Simulation summary

intermetallic LuScZnIn in I4/mmm, +3% biaxial strain parallel to (110) / r2SCAN / frequency of the lowest Γ-point optical mode (negative values denote imaginary frequencies): 60.51 cm⁻¹
Al4P2AsSb in Amm2 / PBEsol / frequency of the lowest Γ-point optical mode (negative values denote imaginary frequencies): 53.67 cm⁻¹ / mean κ_lat (T = 300 K): 30.25 W m⁻¹ K⁻¹ / directionally averaged lattice thermal conductivity at 300 K without isotope scattering: 30.72 W m⁻¹ K⁻¹
Li2SiS3 in Cmc2_1 / PBEsol / frequency of the lowest Γ-point optical mode (negative values denote imaginary frequencies): 85.43 cm⁻¹ / ε∞ (isotropic average): 4.480 / directionally averaged long-wavelength refractive index: 2.117
Mg3HgZn4Te8 in P3m1 / PET-MAD-S 1.6 (machine-learned potential) / frequency of the lowest Γ-point optical mode (negative values denote imaginary frequencies): 14.05 cm⁻¹ / mean κ_lat (T = 300 K): 4.007 W m⁻¹ K⁻¹ / phonon thermal conductivity κph in the plane normal to c at 300 K: 4.966 W m⁻¹ K⁻¹ / c-axis phonon thermal conductivity κph at T = 300 K: 2.090 W m⁻¹ K⁻¹ / directionally averaged lattice thermal conductivity at 300 K without isotope scattering: 4.140 W m⁻¹ K⁻¹